First-principles data

Meep, on r²SCAN run on nickelphosphide (Ni3P) finished: ER of the wire-grid polarizer (WGP) at 365 nm = 24.5 dB, optical transmission through the wire-grid polarizer (WGP) at 365 nm = 65 %
r²SCAN run on Ag2 S3(111) surface in C2/c finished: surface energy γ = 0.2 J/m²
r²SCAN run on N1 Sn1 Zr3 in Pm-3m (remark: the magnetic order is undecided) finished: net magnetic moment μ = 0.4 Bohr magnetons per atom
HSE06+D3 run on Pb1 S7 Sb4 in P-3m1 finished: computed minimum vertical gap between the valence and conduction bands = 0.60 eV, ρ_calc = 5.45 g cm⁻³, decomposition energy ΔE_d (compound minus competing phases) = 85 meV per atom
r²SCAN+rVV10 run on Al1 C1 Hf3 in Cmcm finished: formation energy = -0.7 eV atom⁻¹
r²SCANh run on Be1 Cd1 Ge2 P4 in I-4 (remark: without LO-TO splitting) finished: ω_max(Γ) = 525 1/cm
r²SCAN+rVV10 run on CdZn4Te5 in I-4m2 finished: K_0 = 50 GPa
r²SCAN+rVV10 run on Bi2 Sb2 Se3 Te3 in R3m finished: volume per atom = 31 A^3/atom
r²SCAN+rVV10 run on Hg2CdSeS2 in Cmc21 finished: shear modulus μ = 14 GPa, elastic modulus = 38 GPa
Boltzmann equation in the hybrid HSE06 run on Mg2 N3 P1 in Cmc2_1 finished: relative weight of the Wigner coherence term in κ_lat at 300 K (BTE with the HSE06 hybrid functional) = 1.37 %, max/min LTC anisotropy at 300 K (DFT-HSE06 + BTE) = 1.40, min. principal κ_L (300 K, BTE, HSE06) = 23.51 W/m-K, mean frequency-normalised phonon linewidth at 300 K from HSE06 Boltzmann transport = 0.88 %, Tr(κ_ph)/3 at 300 K at the HSE06 level = 28.7 W/m-K
r²SCAN run on Sc2In2Se in R-3m finished: energy width of the hyperbolic regime = 0.00 eV, C* (CIE L*C*h) = 8, L* = 76, CIELAB a* = 4, CIELAB yellow-blue coordinate b* = 7, minimum plasma frequency over polarization directions = 3.59 eV
r²SCAN run on layered Li2Ti3O7(001) surface finished: valence band maximum below the vacuum level = 7.3 eV
Boltzmann equation in r²SCAN run on Kurrol's salt (NaPO3) in P2_1/c finished: wave-like tunneling fraction of the lattice thermal conductivity at 300 K from the Boltzmann transport equation with r2SCAN = 39.45 %, κ_ph anisotropy (most conductive over least conductive direction) at T = 300 K in r2SCAN = 1.92, κ_lat along the lowest-conductivity axis (T = 300 K, r²SCAN) = 0.88 W/m-K, average frequency-normalised phonon broadening at 300 K at the r2SCAN level = 6.0 %, orientation-averaged phonon thermal conductivity at 300 K from r²SCAN Boltzmann transport calculations = 1.21 W/m-K
at 0 K, r²SCAN run on zinc-blende GaP in F-43m finished: largest clamped electro-optic coefficient = 1.61 pm/V, maximum clamped electro-optic figure of merit n³r/ε (ε along the field) = 4.06 pm/V, highest clamped EO figure of merit n³r = 46.2 pm/V
r²SCAN+rVV10 run on Ba2Sr2As2O in I4/mmm finished: volume per atom = 29 A^3/atom
r²SCAN run on Er2 Ni1 Sn6(130) surface in Cmmm, NSP calculation finished: vacuum work function = 4.4 eV
r²SCAN run on Cu6 Sc1 Si2(102) surface in P4/mmm finished: surface energy γ = 1.5 J/m²
r²SCAN run on Cd3 Nb6 O11 in P-3m1 finished: high-frequency dielectric constant ε_∞ (r2SCAN) = 9.08
r²SCAN run on Er1 Mn2 Si2 in I4/mmm finished: α_V/3 at 300 K (r2SCAN, full QHA) = 9.6 ppm/K, degree of cancellation of the positive thermal expansivity contribution by negative-γ phonon modes at T = 300 K (r2SCAN meta-GGA) = 0.00 %
a calculation of effective masses (r²SCAN on HSE06's structure, without spin-orbit coupling) run on Cd1 Te4 Zn3 in P-43m finished: energy of the lowest opposite-spin conduction state above the conduction band minimum = 0.00 eV, energy of the next band above the CBM at the same k-point, relative to the CBM = 1.07 eV, smallest separation ΔE_min to the next band for near-edge hole states = 0.00 eV, lowest hole effective mass in any crystal direction = 0.57 mₑ, m_h* along the heaviest direction = 0.57 mₑ, magnitude of the exchange splitting of the valence band edge = 0.00 eV
Boltzmann equation in r²SCAN+rVV10 run on CdI2-type GeI2 finished: average phonon linewidth-to-frequency ratio at 300 K from the Boltzmann transport equation with r2SCAN = 13.76 %
r²SCAN run on InAsTe3 in P21/c finished: shear modulus μ = 7 GPa, elastic modulus = 18 GPa
HSE run on Cu2 S1 Se2 Sn1 in Cc finished: computed minimum vertical gap between the valence and conduction bands = 0.28 eV
r²SCAN run on Cu1 Mg2 in Fddd finished: net magnetic moment μ = 0.0 Bohr magnetons per atom